Computed values

Ti (P63/mmc), dissolved Sb; RPBE on r2SCAN geometries (remark: the same calculation in r2SCAN missed its lab check on differences between solutes); equilibrium E_a for diffusion via vacancies, from the ground-state site 2.49 eV
Au (Fm-3m), dissolved Fe; DFT-r2SCAN (remark: this method missed its lab check on differences between solutes); equilibrium E_a for diffusion via vacancies, from the ground-state site 1.06 eV